First-principles data

transition-state theory on optB88-vdW//r²SCAN+rVV10 gives the reaction MoCl5 → MoCl4* + Cl* at a full inhibitor layer of CF3COOH (bound by CF3COOH → C2O2F3* + ½ H2; 5.6 per nm²), less one molecule per cell, on bare (100) face of TiN (1.78 nm² supercell, gas pressure 10 Pa) (remark: not checked against measurements; with estimated vibrations) a log10 of the reverse rate constant in s⁻¹ (400 °C) of 12.3 and a log10 of the forward rate per site in s⁻¹, ignoring the reverse reaction (400 °C) of 4.1. transition-state theory on rev-vdW-DF2//r²SCAN+rVV10 predicts that the reaction C6H6N* + H2 → aniline + H* at a full inhibitor layer of aniline (bound by aniline → C6H6N* + ½ H2; 2.0 per nm²) on bare W(110) surface (1.48 nm² supercell, gas pressure 10 Pa) (remark: r2SCAN+rVV10 missed its lab check on layers' densities and losses; a barrierless path may exist; the saddle covers only part of the step) has a log10 of the reverse rate constant in s⁻¹ (250 °C) of 6.6 and a log10 of the reaction probability per collision (250 °C) of -15.3.